Simulation summary

BaMgSeSO₈ (R3, rhombohedral) by HSE -> calculated band gap Eg 6.46 eV
CdZnTe₂(110) (Pmc2₁, orthorhombic), 7.7 Å thick film by r²SCAN -> calculated band gap Eg 1.98 eV
Cs₂AlH₄F (P4/mmm, tetragonal) by HSE -> calculated band gap Eg 2.80 eV
NaAlPo₂(101) (I4/mcm, tetragonal), 5.3 Å thick film by GGA-PBEsol -> calculated band gap Eg 1.64 eV